pair of neutral K and Cd atoms in vacuum, lowest electronic state found, relative to the separate atoms by scalar-relativistic Hartree-Fock (remark: not checked against measurements) => interatomic potential energy U(r) at r = 3.25 Å 0.320 eV, interatomic potential energy U(r) at r = 3.5 Å 0.178 eV
pair of neutral C and Zr atoms in vacuum, lowest electronic state found, relative to the separate atoms by scalar-relativistic PBE0 (remark: not checked against measurements) => interatomic potential energy U(r) at r = 0.9 Å 61.67 eV, interatomic potential energy U(r) at r = 1 Å 34.55 eV, interatomic potential energy U(r) at r = 1.1 Å 17.80 eV, interatomic potential energy U(r) at r = 1.2 Å 7.780 eV, interatomic potential energy U(r) at r = 1.3 Å 1.815 eV, interatomic potential energy U(r) at r = 1.4 Å -1.681 eV
an isolated pair of neutral Cu and Ir atoms, lowest electronic state found, relative to the separate atoms by scalar-relativistic Hartree-Fock (remark: not checked against measurements; lacks spin-orbit coupling, which matters here) => interatomic potential energy U(r) at r = 1 Å 159.0 eV, interatomic potential energy U(r) at r = 1.1 Å 99.29 eV, interatomic potential energy U(r) at r = 1.2 Å 62.85 eV, interatomic potential energy U(r) at r = 1.3 Å 40.52 eV, interatomic potential energy U(r) at r = 1.4 Å 26.62 eV, interatomic potential energy U(r) at r = 1.5 Å 17.81 eV
pair of neutral Mg and Al atoms in vacuum, lowest electronic state found, relative to the separate atoms by scalar-relativistic ωB97M-V (remark: not checked against measurements) => interatomic potential energy U(r) at r = 0.35 Å 1040.4 eV, interatomic potential energy U(r) at r = 0.4 Å 753.2 eV, interatomic potential energy U(r) at r = 0.45 Å 568.9 eV, interatomic potential energy U(r) at r = 0.5 Å 447.3 eV, interatomic potential energy U(r) at r = 0.6 Å 282.3 eV, interatomic potential energy U(r) at r = 0.7 Å 166.3 eV
pair of neutral C and Bi atoms in vacuum, lowest electronic state found, relative to the separate atoms by scalar-relativistic LDA (remark: not checked against measurements) => interatomic potential energy U(r) at r = 0.5 Å 825.0 eV, interatomic potential energy U(r) at r = 0.6 Å 466.8 eV, interatomic potential energy U(r) at r = 0.7 Å 273.9 eV
pair of neutral P and Cd atoms in vacuum, lowest electronic state found, relative to the separate atoms by scalar-relativistic Hartree-Fock (remark: not checked against measurements) => interatomic potential energy U(r) at r = 0.6 Å 778.3 eV, interatomic potential energy U(r) at r = 0.7 Å 480.2 eV, interatomic potential energy U(r) at r = 0.8 Å 294.2 eV, interatomic potential energy U(r) at r = 0.9 Å 179.4 eV, interatomic potential energy U(r) at r = 1 Å 112.4 eV, interatomic potential energy U(r) at r = 1.1 Å 72.71 eV
pair of neutral Ba and W atoms in vacuum, lowest electronic state found, relative to the separate atoms by scalar-relativistic Hartree-Fock (remark: not checked against measurements; lacks spin-orbit coupling, which matters here) => interatomic potential energy U(r) at r = 1.2 Å 143.6 eV, interatomic potential energy U(r) at r = 1.3 Å 96.28 eV, interatomic potential energy U(r) at r = 1.4 Å 64.98 eV, interatomic potential energy U(r) at r = 1.5 Å 43.95 eV, interatomic potential energy U(r) at r = 1.6 Å 29.81 eV, interatomic potential energy U(r) at r = 1.8 Å 14.20 eV
pair of neutral Ne and Ca atoms in vacuum, lowest electronic state found, relative to the separate atoms by scalar-relativistic ωB97M-V (remark: not checked against measurements) => interatomic potential energy U(r) at r = 0.125 Å 10094.0 eV, interatomic potential energy U(r) at r = 0.15 Å 7396.9 eV, interatomic potential energy U(r) at r = 0.2 Å 4294.5 eV, interatomic potential energy U(r) at r = 0.25 Å 2689.7 eV, interatomic potential energy U(r) at r = 0.3 Å 1800.3 eV, interatomic potential energy U(r) at r = 0.35 Å 1277.1 eV
an isolated pair of neutral Rb and Ta atoms, lowest electronic state found, relative to the separate atoms by scalar-relativistic ωB97M-V (remark: not checked against measurements; lacks spin-orbit coupling, which matters here) => interatomic potential energy U(r) at r = 1.1 Å 146.7 eV, interatomic potential energy U(r) at r = 1.2 Å 97.31 eV, interatomic potential energy U(r) at r = 1.3 Å 65.35 eV, interatomic potential energy U(r) at r = 1.4 Å 43.99 eV, interatomic potential energy U(r) at r = 1.5 Å 29.78 eV, interatomic potential energy U(r) at r = 1.6 Å 20.20 eV
an isolated pair of neutral Ag and Pt atoms, lowest electronic state found, relative to the separate atoms by scalar-relativistic r²SCAN (remark: not checked against measurements) => interatomic potential energy U(r) at r = 0.4 Å 8145.6 eV, interatomic potential energy U(r) at r = 0.45 Å 5651.4 eV, interatomic potential energy U(r) at r = 0.5 Å 4039.5 eV, interatomic potential energy U(r) at r = 0.6 Å 2215.1 eV, interatomic potential energy U(r) at r = 0.7 Å 1270.7 eV, interatomic potential energy U(r) at r = 0.8 Å 742.2 eV
pair of neutral Cl and Ar atoms in vacuum, lowest electronic state found, relative to the separate atoms by scalar-relativistic CCSD(T) (remark: not checked against measurements) => interatomic potential energy U(r) at r = 0.5 Å 742.7 eV, interatomic potential energy U(r) at r = 0.6 Å 455.6 eV, interatomic potential energy U(r) at r = 0.7 Å 301.6 eV, interatomic potential energy U(r) at r = 0.8 Å 204.0 eV, interatomic potential energy U(r) at r = 0.9 Å 133.9 eV, interatomic potential energy U(r) at r = 1 Å 86.69 eV
pair of neutral Zr and Pt atoms in vacuum, lowest electronic state found, relative to the separate atoms by scalar-relativistic PBE0 (remark: not checked against measurements) => interatomic potential energy U(r) at r = 0.35 Å 10486.3 eV, interatomic potential energy U(r) at r = 0.4 Å 7211.1 eV, interatomic potential energy U(r) at r = 0.45 Å 5045.7 eV, interatomic potential energy U(r) at r = 0.5 Å 3572.2 eV, interatomic potential energy U(r) at r = 0.6 Å 1921.8 eV, interatomic potential energy U(r) at r = 0.7 Å 1111.7 eV
an isolated pair of neutral La and Hg atoms, lowest electronic state found, relative to the separate atoms by scalar-relativistic r²SCAN (remark: not checked against measurements) => interatomic potential energy U(r) at r = 0.9 Å 572.2 eV, interatomic potential energy U(r) at r = 1 Å 358.3 eV, interatomic potential energy U(r) at r = 1.1 Å 227.4 eV
pair of neutral Ca and Zr atoms in vacuum, lowest electronic state found, relative to the separate atoms by scalar-relativistic PBE0 (remark: not checked against measurements) => interatomic potential energy U(r) at r = 1.2 Å 57.03 eV, interatomic potential energy U(r) at r = 1.3 Å 38.14 eV, interatomic potential energy U(r) at r = 1.4 Å 25.51 eV, interatomic potential energy U(r) at r = 1.5 Å 16.95 eV, interatomic potential energy U(r) at r = 1.6 Å 11.16 eV, interatomic potential energy U(r) at r = 1.8 Å 4.832 eV
pair of neutral Ar and Sb atoms in vacuum, lowest electronic state found, relative to the separate atoms by scalar-relativistic LDA (remark: not checked against measurements) => interatomic potential energy U(r) at r = 0.25 Å 9534.2 eV, interatomic potential energy U(r) at r = 0.3 Å 6346.9 eV, interatomic potential energy U(r) at r = 0.35 Å 4286.0 eV, interatomic potential energy U(r) at r = 0.4 Å 3009.6 eV, interatomic potential energy U(r) at r = 0.45 Å 2186.7 eV, interatomic potential energy U(r) at r = 0.5 Å 1637.5 eV
pair of neutral Si and Mo atoms in vacuum, lowest electronic state found, relative to the separate atoms by scalar-relativistic r²SCAN (remark: not checked against measurements) => interatomic potential energy U(r) at r = 0.5 Å 1129.1 eV, interatomic potential energy U(r) at r = 0.6 Å 638.2 eV, interatomic potential energy U(r) at r = 0.7 Å 392.0 eV, interatomic potential energy U(r) at r = 0.8 Å 252.0 eV, interatomic potential energy U(r) at r = 0.9 Å 163.4 eV, interatomic potential energy U(r) at r = 1 Å 105.0 eV